First-principles data

[LDA] tungstia (WO3) (P-421m, tetragonal), under biaxial strain of +2% in the (001) plane: hole eff. mass (directional harmonic avg.) = 1.653 mₑ
[HSE06] rock salt sodium fluoride: calculated band gap = 8.7 eV [observed: band gap 11.0 eV]
[MACE-MPA-0 (machine-learned potential)] Co8GeSi7 (Cm, monoclinic): volume per atom = 12 A^3/atom
[r2SCAN] griceite (lithium fluoride): unit-cell edge length a = 3.979 Å, ρ = 2.735 g/cm3, mean distance to the closest neighbouring atom = 1.989 Å [observed: a = 4.026 Å, density 2.635 g/cm³ (cubic, 293 K)]